Calculated properties

formula, space group, functional, result
tetragonal Sc3Si2, "P4/mbm, No. 127", r²SCAN, mean Bader charge on scandium atoms 1.28 e; mean Bader charge on silicon atoms -1.92 e
orthorhombic PdRh5Mg6, "Cmmm, No. 65", r²SCAN, mean Bader charge on magnesium atoms 1.58 e; mean Bader charge on rhodium atoms -1.61 e; mean Bader charge on palladium atoms -1.43 e
cubic Rh2MgSc, "Fm-3m, No. 225", r²SCAN, mean Bader charge on scandium atoms 1.57 e; mean Bader charge on magnesium atoms 1.58 e; mean Bader charge on rhodium atoms -1.58 e
Zr3PdPt2In3, P-62m, r²SCAN, mean Bader charge on zirconium atoms 1.69 e; mean Bader charge on palladium atoms -1.24 e; mean Bader charge on platinum atoms -1.98 e; mean Bader charge on indium atoms 0.05 e
rhombohedral Y2GeAt2, "R-3m, No. 166", r2SCAN+rVV10, mean Bader charge on yttrium atoms 1.76 e; mean Bader charge on germanium atoms -2.15 e; mean Bader charge on astatine atoms -0.69 e
Sm(SO4)(OH), P21/c, r²SCAN, mean Bader charge on samarium atoms 2.35 e; mean Bader charge on hydrogen atoms 0.59 e; mean Bader charge on sulfur atoms 4.12 e; mean Bader charge on oxygen atoms -1.41 e
monoclinic NpRh2K2S6, "C2/m, No. 12", r²SCAN, mean Bader charge on potassium atoms 0.82 e; mean Bader charge on rhodium atoms 0.60 e; mean Bader charge on neptunium atoms 1.97 e; mean Bader charge on sulfur atoms -0.80 e
ThCr2Si2-type TlCo2Se2, I4/mmm, r²SCAN, mean Bader charge on thallium atoms 0.58 e; mean Bader charge on cobalt atoms 0.52 e; mean Bader charge on selenium atoms -0.81 e
orthorhombic IrTa, "Pmma, No. 51", r²SCAN, mean Bader charge on tantalum atoms 1.32 e; mean Bader charge on iridium atoms -1.32 e
cubic ZnRhNiZr, "F-43m, No. 216", r²SCAN, mean Bader charge on zirconium atoms 1.63 e; mean Bader charge on nickel atoms -0.56 e; mean Bader charge on rhodium atoms -1.18 e; mean Bader charge on zinc atoms 0.11 e
rhombohedral AlLa9Ge3S21, "R3, No. 146", r²SCAN, mean Bader charge on lanthanum atoms 1.96 e; mean Bader charge on aluminum atoms 2.32 e; mean Bader charge on germanium atoms 1.44 e; mean Bader charge on sulfur atoms -1.16 e
monoclinic Pa2Li3NaS6, "C2/m, No. 12", r²SCAN, mean Bader charge on sodium atoms 0.85 e; mean Bader charge on lithium atoms 0.91 e; mean Bader charge on protactinium atoms 2.18 e; mean Bader charge on sulfur atoms -1.32 e
monoclinic Pd2Sr2Sb, "C2/c, No. 15", r2SCAN+rVV10, mean Bader charge on strontium atoms 1.34 e; mean Bader charge on palladium atoms -0.94 e; mean Bader charge on antimony atoms -0.79 e
tetragonal InMgSc2C, "P4/mmm, No. 123", r²SCAN, mean Bader charge on scandium atoms 1.56 e; mean Bader charge on magnesium atoms 1.58 e; mean Bader charge on indium atoms -2.14 e; mean Bader charge on carbon atoms -2.54 e
monoclinic VBiSe2, "C2, No. 5", r²SCAN, mean Bader charge on bismuth atoms 0.40 e; mean Bader charge on vanadium atoms 1.37 e; mean Bader charge on selenium atoms -0.88 e
hexagonal FeLa6As2, "P-62m, No. 189", r2SCAN+rVV10, mean Bader charge on lanthanum atoms 0.85 e; mean Bader charge on iron atoms -1.47 e; mean Bader charge on arsenic atoms -1.81 e
orthorhombic GaScCs2Te4, "Fddd, No. 70", r2SCAN+rVV10, mean Bader charge on cesium atoms 0.80 e; mean Bader charge on scandium atoms 1.62 e; mean Bader charge on gallium atoms 0.64 e; mean Bader charge on tellurium atoms -0.96 e
rhombohedral Ga8Zn6Ag, "R-3, No. 148", r²SCAN, mean Bader charge on silver atoms -0.52 e; mean Bader charge on zinc atoms 0.02 e; mean Bader charge on gallium atoms 0.05 e
Zr3FeAl3Ge2, P-62m, r²SCAN, mean Bader charge on zirconium atoms 1.37 e; mean Bader charge on iron atoms -3.16 e; mean Bader charge on aluminum atoms 1.19 e; mean Bader charge on germanium atoms -2.26 e
tetragonal IrNi3Ca2As4, "P-4m2, No. 115", r²SCAN, mean Bader charge on calcium atoms 1.41 e; mean Bader charge on nickel atoms -0.09 e; mean Bader charge on iridium atoms -0.73 e; mean Bader charge on arsenic atoms -0.46 e
monoclinic C7H7N3O2, "Pc, No. 7", r2SCAN+rVV10, mean Bader charge on carbon atoms 0.13 e; mean Bader charge on hydrogen atoms 0.20 e; mean Bader charge on oxygen atoms -0.54 e; mean Bader charge on nitrogen atoms -0.39 e
tetragonal ZnBaAs2, "I4/mmm, No. 139", r2SCAN+rVV10, mean Bader charge on barium atoms 1.30 e; mean Bader charge on zinc atoms 0.51 e; mean Bader charge on arsenic atoms -0.90 e
Bi2O2S, C2/c, r²SCAN, mean Bader charge on bismuth atoms 1.76 e; mean Bader charge on oxygen atoms -1.25 e; mean Bader charge on sulfur atoms -1.02 e
tetragonal Zn6MoTi, "P4/mmm, No. 123", r²SCAN, mean Bader charge on titanium atoms 1.25 e; mean Bader charge on molybdenum atoms 0.24 e; mean Bader charge on zinc atoms -0.25 e
tetragonal Al2Ir3Nb, "P4/mmm, No. 123", r²SCAN, mean Bader charge on niobium atoms 1.31 e; mean Bader charge on iridium atoms -1.96 e; mean Bader charge on aluminum atoms 2.28 e
cubic Cr4GaMnS8, "F-43m, No. 216", r²SCAN, mean Bader charge on manganese atoms 1.20 e; mean Bader charge on gallium atoms 1.26 e; mean Bader charge on chromium atoms 1.40 e; mean Bader charge on sulfur atoms -1.01 e
monoclinic IrY3C4, "C2/m, No. 12", r²SCAN, mean Bader charge on yttrium atoms 1.74 e; mean Bader charge on iridium atoms -0.83 e; mean Bader charge on carbon atoms -1.10 e
monoclinic lithium propionate, "P21/c, No. 14", r2SCAN+rVV10, mean Bader charge on lithium atoms 0.90 e; mean Bader charge on hydrogen atoms 0.02 e; mean Bader charge on carbon atoms 0.57 e; mean Bader charge on oxygen atoms -1.36 e
orthorhombic AuPdLaCa, "Amm2, No. 38", r²SCAN, mean Bader charge on calcium atoms 1.38 e; mean Bader charge on lanthanum atoms 1.43 e; mean Bader charge on palladium atoms -1.36 e; mean Bader charge on gold atoms -1.46 e
Cs4Cd2PbSn, Amm2, r²SCAN, mean Bader charge on cesium atoms 0.67 e; mean Bader charge on cadmium atoms -0.28 e; mean Bader charge on lead atoms -1.05 e; mean Bader charge on tin atoms -1.05 e
Y2Ir3PtSi4, P-4m2, r²SCAN, mean Bader charge on yttrium atoms 1.81 e; mean Bader charge on iridium atoms -2.18 e; mean Bader charge on platinum atoms -1.30 e; mean Bader charge on silicon atoms 1.05 e
tetragonal Cu2GdLa3O8, "P4mm, No. 99", r2SCAN+U, mean Bader charge on lanthanum atoms 2.11 e; mean Bader charge on gadolinium atoms 2.14 e; mean Bader charge on copper atoms 1.04 e; mean Bader charge on oxygen atoms -1.32 e